Calculations on Sn on Mg's site in MgO (Fm-3m) (charge +1, spin 1/2, about Oh symmetry, nucleus: Mg with 6 O at 2.06 to 2.11 Å, 4.25 Å from the atom with the most spin, mean of 6 alike) with HSE (remark: this charge is never the stable one; the isotropic part lacks core polarization) yield a ²⁵Mg principal hyperfine coupling constant of smallest magnitude of -5.10 MHz, a ²⁵Mg principal hyperfine coupling constant of intermediate magnitude of -5.10 MHz and a largest-magnitude ²⁵Mg A-tensor eigenvalue of -6.14 MHz.